Calculated properties

DD-PBE0 on HSE06 geometries gives a substitutional Bi impurity next to a substitutional Zn impurity in c-Si (charge 0, spin 1/2, about Cs symmetry, nucleus: Si with 4 Si at 2.36 Å, 3.75 Å from the atom with the most spin, mean of 2 alike) (remark: probably depends on the cell's size; the isotropic part lacks core polarization) a ²⁹Si a_iso of -7.75 MHz and an axial component b of the ²⁹Si hyperfine tensor (A∥ = a + 2b) of -3.93 MHz.

r²SCAN on HSE06 geometries predicts that Tc replacing Si in 4H-CSi (4H polytype, charge +1, spin 1, on the quasi-cubic site of Si, about C3v symmetry, nucleus: Si with 4 C at 1.87 to 1.91 Å, 3.09 Å from the atom with the most spin, mean of 3 alike) (remark: the isotropic part lacks core polarization) has a ²⁹Si a_iso of -24.7 MHz and an axial component b of the ²⁹Si hyperfine tensor (A∥ = a + 2b) of -2.20 MHz.

r²SCAN on HSE06 geometries predicts that Co on Si's site in Si2N2O in Cmc21 (charge -2, spin 3/2, about C1 symmetry, nucleus: Si with 1 O at 1.64 Å and 3 N at 1.64 to 1.74 Å, 2.98 Å from the atom with the most spin) (remark: the isotropic part lacks core polarization) has a ²⁹Si a_iso of -1.12 MHz and an axial component b of the ²⁹Si hyperfine tensor (A∥ = a + 2b) of -0.49 MHz.

HSE06 hybrid DFT gives vanadium replacing Hf in zircon-type HfO4Si (charge 0, spin 1/2, about D2d symmetry, nucleus: Si with 4 O at 1.63 Å, 2.94 Å from the atom with the most spin, mean of 2 alike) (remark: the isotropic part lacks core polarization) a ²⁹Si a_iso of -2.71 MHz and an axial component b of the ²⁹Si hyperfine tensor (A∥ = a + 2b) of -0.68 MHz.

HSE06 hybrid DFT predicts that Se replacing N in beta-N4Si3 (charge +2, spin 1/2, on the N site with 3 Si at a mean 1.73 Å, about C3h symmetry, nucleus: Si with 4 N at 1.72 to 1.74 Å, 4.4 Å from the atom with the most spin, mean of 6 alike) (remark: the isotropic part lacks core polarization) has a ²⁹Si a_iso of 0.49 MHz and an axial component b of the ²⁹Si hyperfine tensor (A∥ = a + 2b) of -0.13 MHz.

r²SCAN on HSE06 geometries gives the F interstitial next to the O interstitial in zinc-blende Si0.5Ge0.5 (an ordered alloy, charge 0, spin 1/2, about Cs symmetry, nucleus: Si with 4 Ge at 2.39 to 2.43 Å and 1 F at 2.70 Å, 6.13 Å from the atom with the most spin, mean of 2 alike) (remark: this charge is never the stable one; sensitive to the k-mesh; the isotropic part lacks core polarization) a ²⁹Si a_iso of -10.9 MHz and an axial component b of the ²⁹Si hyperfine tensor (A∥ = a + 2b) of -3.13 MHz.

r²SCAN on HSE06 geometries gives C replacing O next to S replacing O in alpha-quartz O2Si (charge +1, spin 1/2, about C1 symmetry, nucleus: Si with 3 O at 1.61 Å and 1 C at 1.86 Å, 1.86 Å from the atom with the most spin) (remark: the isotropic part lacks core polarization) a ²⁹Si a_iso of 42.0 MHz and an axial component b of the ²⁹Si hyperfine tensor (A∥ = a + 2b) of 1.14 MHz.

DD-PBE0 on HSE06 geometries predicts that Si replacing Zr next to Sr replacing Zr in baddeleyite (O2Zr) (charge -1, spin 1/2, about C1 symmetry, nucleus: Si with 4 O at 1.62 to 1.69 Å, part of the defect, 3.07 Å from the atom with the most spin) (remark: this charge is never the stable one; the isotropic part lacks core polarization) has a ²⁹Si a_iso of 11.5 MHz and an axial component b of the ²⁹Si hyperfine tensor (A∥ = a + 2b) of -0.50 MHz.